DFT-r2SCAN run on Ru2NbSn [I4/mmm] finished: states at Fermi level with spin-orbit coupling = 0.42 per eV per atom
r2SCAN+rVV10 run on AuTeSe4 [No. 12] finished: states at Fermi level with spin-orbit coupling = 0.41 per eV per atom
DFT-r2SCAN run on Sr2ScPt3Ge4 [No. 115] finished: states at Fermi level with spin-orbit coupling = 0.46 per eV per atom
DFT-r2SCAN run on Ta3Rh5 [No. 65] finished: states at Fermi level with spin-orbit coupling = 0.67 per eV per atom, cohesive energy with spin-orbit coupling = 6.67 eV/atom
DFT-r2SCAN run on LaPt3S4 [No. 223] finished: states at Fermi level with spin-orbit coupling = 0.47 per eV per atom, cohesive energy with spin-orbit coupling = 4.93 eV/atom
r2SCAN+rVV10 run on KPdNpSe3 [No. 63] finished: states at Fermi level with spin-orbit coupling = 0.55 per eV per atom
DFT-r2SCAN run on Ba5Ag2Au [No. 15] finished: states at Fermi level with spin-orbit coupling = 0.87 per eV per atom
DFT-r2SCAN run on NiIr2Pt [I-4m2] finished: states at Fermi level with spin-orbit coupling = 0.86 per eV per atom, cohesive energy with spin-orbit coupling = 5.62 eV/atom